{"formula": "diamond cubic Si", "case": "nearest-neighbor Pt_Si–Fᵢ pair, charge 0, spin 1/2, about Cs symmetry, nucleus: F with 2 Si at 1.72 to 1.85 Å, part of the defect, 3.04 Å from the atom with the most spin", "xc": "HSE06", "remark": "sensitive to the k-mesh", "atomic spin population (Voronoi partitioning) [electrons]": 0.003}
{"formula": "beta-Si3N4", "sg": "P63/m", "case": "Al on Si's site next to interstitial H, charge -1, spin 1/2, about Cs symmetry, nucleus: Si with 4 N at 1.73 to 1.74 Å, 2.74 Å from the atom with the most spin", "xc": "PBEsol on HSE06 geometries", "remark": "this charge is never the stable one", "atomic spin population (Voronoi partitioning) [electrons]": 0.000}